First-principles data

compound  space group  system  method  result
Hg$_{2}$SiS$_{4}$  I$\bar{4}$2m  -  r2SCAN  calculated direct band gap 1.735 eV
K$_{4}$NiSb$_{2}$S$_{8}$  P$\bar{1}$  on the lattice of K4NiP2S8  evGW@r2SCAN  calculated direct band gap 3.553 eV
ordered MgS$_{0.25}$Se$_{0.75}$  Pm$\bar{3}$m  +1.6% uniaxial strain along [110], other dimensions held  BLYP  calculated direct band gap 1.820 eV
Ge  P4$_{3}$2$_{1}$2  +3% biaxial strain in the (001) plane  HSE06  calculated direct band gap 0.513 eV; ΔE vs. the undeformed cell 19.00 meV/atom; ⟨σ$_{∥}$⟩ (tension positive) 4.630 GPa